r²SCAN run on InKBr3 (R-3, no. 148) finished: CBM effective mass = 0.48 m_e
HSE06+D3 run on krypton (P6_3/mmc, no. 194) finished: CBM effective mass = 0.52 m_e; vs expt.: Kr (solid, Fm-3m): electron mass = 0.5 m_e (from Wannier series of methyl iodide impurity, impurity absorption spectra)
SCAN run on AuNaH2S2 (Pm, no. 6), constrained to the NaAgH2S2 lattice finished: CBM effective mass = 0.23 m_e
GGA-PBEsol run on ordered Na2CuI2.5Cl0.5 (C2/m, no. 12) finished: CBM effective mass = 0.24 m_e